{"compound": "zirconium nitride ZrN", "space_group": "#225", "system": "unsupported 0.69-nm-thick nanosheet with (100) faces, made, 3-layer slab at 300 K, current in the [011] direction", "method": "r2SCAN", "remark": "not checked against measurements", "ballistic conductance divided by width (Gb/W) [G₀/nm]": 8.66, "ballistic conductance per unit area [×10¹⁵ S/m²]": 0.977, "ballistic conductance per area normalized to the bulk value": 0.866, "(σ/τ)/(σ/τ)_bulk at equal constant τ": 0.770}
{"compound": "RuAl", "space_group": "Pm-3m", "system": "free-standing 1.04 nm thick (100) film, 7 atomic layers, both faces Al-terminated, with 5.6 Cl atoms/nm² adsorbed in an ordered layer on the top face, 300 K, current along [010]", "method": "PBEsol on rescaled r2SCAN geometries", "remark": "not checked against measurements", "ballistic conductance divided by width (Gb/W) [G₀/nm]": 10.6, "ballistic conductance per unit area [×10¹⁵ S/m²]": 0.787, "ballistic conductance per area normalized to the bulk value": 0.615, "(σ/τ)/(σ/τ)_bulk at equal constant τ": 0.472, "fraction of the adsorbate-free film's ballistic conductance along the same lattice direction": 0.977}
{"compound": "tungsten carbide WC", "space_group": "#187", "system": "unsupported 0.99-nm-thick nanosheet with (0001) faces, made, thickness 7 atomic layers, two W-terminated surfaces, T = 300 K, I ∥ [11-20]", "method": "PBEsol + non-self-consistent spin-orbit coupling on rescaled r2SCAN geometries", "remark": "not checked against measurements", "conductance per unit width in the ballistic limit (Fermi energy shifted by -0.2 eV) [G₀/nm]": 7.01, "conductance per unit width in the ballistic limit (Fermi energy shifted by -0.1 eV) [G₀/nm]": 7.01, "conductance per unit width in the ballistic limit (Fermi energy shifted by +0.1 eV) [G₀/nm]": 6.56, "conductance per unit width in the ballistic limit (Fermi energy shifted by +0.2 eV) [G₀/nm]": 6.10}
{"compound": "tantalum nitride TaN", "space_group": "#187", "system": "unsupported 0.72-nm-thick nanosheet with (0001) faces, made, 5 atomic planes, Ta termination on each side, ordered O adsorption on the top surface at 6.7 atoms nm⁻², [11-20] transport at 300 K", "method": "PBEsol on rescaled r2SCAN geometries", "remark": "not checked against measurements; a slightly lower magnetic state may exist", "conductance per unit width in the ballistic limit (Fermi energy shifted by -0.2 eV) [G₀/nm]": 8.15, "conductance per unit width in the ballistic limit (Fermi energy shifted by -0.1 eV) [G₀/nm]": 8.32, "conductance per unit width in the ballistic limit (Fermi energy shifted by +0.1 eV) [G₀/nm]": 6.62, "conductance per unit width in the ballistic limit (Fermi energy shifted by +0.2 eV) [G₀/nm]": 5.56}
{"compound": "IrAl intermetallic", "space_group": "#221", "system": "unsupported 1.06-nm-thick nanosheet with (110) faces, made, 5 atomic layers thick, top surface covered by an ordered nitrogen overlayer at 7.9 atoms nm⁻², T = 300 K, current ∥ [001]", "method": "RPBE on rescaled r2SCAN geometries", "remark": "not checked against measurements", "conductance per unit width in the ballistic limit (Fermi energy shifted by -0.2 eV) [G₀/nm]": 10.7, "conductance per unit width in the ballistic limit (Fermi energy shifted by -0.1 eV) [G₀/nm]": 9.47, "conductance per unit width in the ballistic limit (Fermi energy shifted by +0.1 eV) [G₀/nm]": 8.48, "conductance per unit width in the ballistic limit (Fermi energy shifted by +0.2 eV) [G₀/nm]": 8.55}
{"compound": "nickel silicide NiSi", "space_group": "#62", "system": "unsupported 0.77-nm-thick nanosheet with (100) faces, made, 12-atomic-layer slab, both surfaces Si-terminated, unrelaxed spacing of 0.87 Å to the subsurface Ni layer, ordered N adlayer (5.4 atoms/nm²) on the top surface, T = 300 K, transport along [001]", "method": "r2SCAN", "remark": "not checked against measurements; partly reconstructed from the ideal cut", "conductance per unit width in the ballistic limit (Fermi energy shifted by -0.2 eV) [G₀/nm]": 2.12, "conductance per unit width in the ballistic limit (Fermi energy shifted by -0.1 eV) [G₀/nm]": 1.99, "conductance per unit width in the ballistic limit (Fermi energy shifted by +0.1 eV) [G₀/nm]": 2.97, "conductance per unit width in the ballistic limit (Fermi energy shifted by +0.2 eV) [G₀/nm]": 3.55}
{"compound": "Pt", "space_group": "#225", "system": "unsupported 1.81-nm-thick nanosheet with (111) faces, made, 8-layer slab at 300 K, current in the [10-1] direction", "method": "RPBE on rescaled PBEsol geometries", "remark": "not checked against measurements", "conductance per unit width in the ballistic limit (Fermi energy shifted by -0.2 eV) [G₀/nm]": 42.3, "conductance per unit width in the ballistic limit (Fermi energy shifted by -0.1 eV) [G₀/nm]": 44.8, "conductance per unit width in the ballistic limit (Fermi energy shifted by +0.1 eV) [G₀/nm]": 36.3, "conductance per unit width in the ballistic limit (Fermi energy shifted by +0.2 eV) [G₀/nm]": 29.4}
{"compound": "Al", "space_group": "#225", "system": "unsupported 1.79-nm-thick nanosheet with (100) faces, made, 9-layer slab at 300 K, current in the [001] direction", "method": "RPBE on rescaled r2SCAN geometries", "remark": "not checked against measurements", "ballistic conductance divided by width (Gb/W) [G₀/nm]": 33.1, "ballistic conductance per unit area [×10¹⁵ S/m²]": 1.40, "ballistic conductance per area normalized to the bulk value": 0.917, "(σ/τ)/(σ/τ)_bulk at equal constant τ": 0.879}